DFT results

When PbTiO3 (P4mm) is measured, a = 3.896 Å (perovskite cell, c/a 1.063) and the density is 8.014 g/cm³ (perovskite, from unit-cell volume). tetragonal PbTiO3 in P4mm was studied in DFT (PBE), where its unit-cell parameter a equals 3.837 Å, its lattice constant c equals 4.751 Å, its theoretical density equals 7.194 g/cm^3, its average nearest-neighbour interatomic distance equals 1.990 Å, its minimum distance from Ti to its nearest neighbors equals 1.744 Å and its maximum distance from Ti to its first-shell neighbors equals 1.744 Å.
Within RPBE, LiFePO4 in I-4 (remark: doubtful: it includes the strain energy of another functional's geometry) is found to have an energy relative to the Pnma phase of 57.41 meV per atom.
Ge4S3Se5 in C2 was studied in PBE0@PBE, where its calculated energy gap equals 3.48 eV.
Within PBE+U, KLaNiO3 in C2/m is found to have a unit-cell parameter a of 13.41 Å, a lattice parameter b of 3.934 Å, a lattice constant c of 7.499 Å and a cell angle beta (conventional cell) of 105.6 °.
Within vdW-DF-cx, SnCl4 in P2/c (remark: doubtful) is found to have a m_h* (harmonic average over directions) of 1.568 m_e.
Within optB88-vdW, Ta2NbMoC4 in Cm (+2.4% biaxial strain in the (001) plane) is found to have a density of electronic states g(E) within roughly 0.2 eV on either side of the Fermi level of 0.346 states/eV per atom.
CdGeSe2 in P-6m2 was studied in rVV10 (remark: doubtful), where its density of electronic states g(E) within roughly 0.2 eV on either side of the Fermi level equals 0.495 states/eV per atom.
Within DFT (PBEsol), LiRuN in P63mc (+1.6% biaxial strain in the (0001) plane) is found to have a perpendicular strain ε_⊥ along the (0001) normal of -1.536 %.
Within DFT (PBEsol), SnGe3 in Cm (+4.5% shear strain between [001] and [100]) is found to have an average nearest-neighbour interatomic distance of 2.501 Å, a minimum distance from Ge to its nearest neighbors of 2.459 Å and a maximum distance from Ge to its first-shell neighbors of 2.649 Å.
Sc2AgAl in F-43m was studied in SCAN, where its density of electronic states g(E) within roughly 0.2 eV on either side of the Fermi level equals 1.358 states/eV per atom and its Fermi-surface average of v_F equals 1.630 10⁵ m/s.
Within DFT (PBE), Mg5Fe2Ge5 in Cmcm is found to have an atomic volume of 18.2 Å3/atom.
Within DFT (PBE), B3Al2Sb5 in C2 is found to have an electron band mass of 0.31 m_e.
ThDy in Pm-3m was studied in r2SCAN meta-GGA (remark: not the ground state), where its atomic volume equals 32.3 Å3/atom.
AsMn2SbO6 in R3m was studied in DFT (PBE), where its atomic volume equals 13.2 Å3/atom.
Within r2SCAN meta-GGA, SrPbCrNbO6 in F-43m is found to have a largest local spin magnetic moment μ_spin of 2.767 Bohr magnetons.
Within PET-OMat-S (machine-learned potential), Hf2GeSiO8 in P-4m2 is found to have an atomic volume of 24.5 Å3/atom.
Within GFN1-xTB (tight binding), 2H-SiC in P63mc (-1% uniaxial strain along [11-20]) is found to have an energy difference ΔE with respect to the unstrained lattice of 1.259 meV per atom and a uniaxial stress (tension positive) of -3.560 GPa.
Within DFT (PBEsol), Zn2HgTe3 in I-4m2 is found to have a heat of formation of -0.30 eV atom⁻¹.
ReMoS3Se in P3m1 (at 6 GPa) was studied in r2SCAN+rVV10, where its density of electronic states g(E) within roughly 0.2 eV on either side of the Fermi level equals 0.503 states/eV per atom.
Li2Mg2NP in R3m was studied in DFT (PBEsol), where its atomic volume equals 13.8 Å3/atom.
GeSSe in P2/m was studied in optB88-vdW, where its heat of formation equals -0.29 eV atom⁻¹.
Within WC, MnFeCo3Ni3 in P4mm is found to have a density of electronic states g(E) within roughly 0.2 eV on either side of the Fermi level of 1.233 states/eV per atom, a spin polarisation in the vicinity of the Fermi level of 4.44 % and a largest local spin magnetic moment μ_spin of 2.641 Bohr magnetons.
Within revPBE, BaAl2HfO6 in P4/mmm is found to have an atomic volume of 11.0 Å3/atom.
Sr2ZnN2 in I4/mmm was studied in DFT-LDA, where its electron band mass equals 0.33 m_e.